Simulation summary

optB88-vdW predicts that LuRhSn in P31m has an electronic density of states near the Fermi level (within about 0.4 eV) of 0.552 states/eV per atom.

HSE gives tetragonal ScGeTe(100) surface in P4/nmm (9.6 Å thick) (remark: doubtful: it includes the strain energy of another functional's geometry) a surface energy per unit area of 0.99 J m-2.

TPSS gives trigonal Fr4K2ICl5 in P-3m1 (remark: doubtful: it includes the strain energy of another functional's geometry) a heat of formation of -1.89 eV per atom.

GGA-PBEsol gives As substituting for Se (site 3 of 3) in a sheet of Zr2SSe3 (1 in 18) (remark: doubtful) a workfunction of 5.84 eV.

GGA-PBEsol gives HgZn2Te3 in Cc (remark: without LO-TO splitting) a maximum zone-center phonon frequency (no LO-TO splitting) of 184 cm^-1.

SevenNet-0 (machine-learned potential) predicts that orthorhombic Hf2Cu2SnSiAsP in I2_12_12_1 has an aggregate shear-wave velocity V_S of 1.999 km s⁻¹ and an elastic Debye temperature θ_D of 262.3 K.

SOGGA gives L21 NbCo2Al(110) surface (8.3 Å thick) (remark: doubtful: it includes the strain energy of another functional's geometry) a surface energy per unit area of 2.49 J m-2.

GGA-PBEsol gives the (100) surface of Cu2FeSnS4 in I-42m (5.4 Å film) (remark: not the ground state) a surface energy per unit area of 0.73 J m-2.

BEEF-vdW predicts that orthorhombic Zr2ZnC(001) surface in Cmcm (6.8 Å thick) has an electronic density of states near the Fermi level (within about 0.2 eV) of 0.545 states/eV per atom.

r²SCAN gives tetragonal V2MoO6(001) surface in P4_2/mnm (8.2 Å thick) an electronic density of states near the Fermi level (within about 0.2 eV) of 0.540 states/eV per atom.

r²SCAN predicts that Zr3Pt2NiGe3 in Imm2 has a mean atomic volume of 18.7 Å^3/atom.

r2SCAN+D3(BJ) predicts that monoclinic InGa3S4 in Cm has a heat of formation of -0.78 eV per atom.

GGA-PBEsol gives a (0001)-cut slab of Hf2Se (ca. 12 Å thick, outermost hafnium exchanged for zirconium) a workfunction of 4.27 eV.

r²SCAN gives SnCSi8 in Cm an average bond length from Sn to its 4 closest atoms of 2.540 Å and an average bond length from C to its 4 closest atoms of 2.027 Å.

r2SCAN+D3(BJ) predicts that a 2D slab of rhombohedral ZrTe2 in R-3m (2-layer) has an electronic density of states near the Fermi level (within about 0.2 eV) of 0.222 states/eV per atom.

LDA gives Cs2PdS2 in Immm a mean atomic volume of 26.8 Å^3/atom.